First-principles data

| formula | symmetry | system | method | result |
|---|---|---|---|---|
| tetragonal SnMgNa2Se4(100) surface | I-4, No. 82 | 6.9 Å slab | HISS | calculated smallest direct gap 3.149 eV |
| Y3Sc2InN6 | C2/m | (100) surface, 15.0 Å film | r²SCAN+D3(BJ) | calculated smallest direct gap 0.574 eV |
| tetragonal MgCaGe(001) surface | P4/nmm, No. 129 | 14.6 Å slab | HSE12s | calculated smallest direct gap 0.520 eV |
| Pb2Sn2SSe3 | P4mm | (110) surface, 11.9 Å film | sX-LDA | calculated smallest direct gap 0.847 eV |
| tetragonal Zn2CdMgO4(100) surface | I-4m2, No. 119 | 8.8 Å slab | HSE06 hybrid DFT | calculated smallest direct gap 2.570 eV |
| tetragonal lithium cyanamide (Li2CN2) | I4/mmm, No. 139 | (100)-oriented surface, 7.3 Å slab | PBE0@PBE | calculated smallest direct gap 5.231 eV |
| tetragonal ordered PbSe0.8Te0.2(110) surface | I4/mmm, No. 139 | 12.4 Å slab | BEEF-vdW | calculated smallest direct gap 0.952 eV |
| cubic In2Hf6S | Fm-3m, No. 225 | - | r2SCAN meta-GGA | calculated smallest direct gap 0.211 eV |
| tetragonal ULi4O5 | I4/m, No. 87 | - | sX-LDA | calculated smallest direct gap 3.841 eV |
| monoclinic ZrTl2Br6 | C2/m, No. 12 | - | HSE06 hybrid DFT | calculated smallest direct gap 3.728 eV; hole mass (harmonic mean over directions) 1.521 m_e |
| orthorhombic MoWS3Se | Pmn2_1, No. 31 | 2D sheet, 2-layer stack | HSE06+D3 | calculated smallest direct gap 1.915 eV |
| SrCl4 | P-1 | (100) surface, 15.3 Å film | PBEsol+D3(BJ) | calculated smallest direct gap 2.470 eV |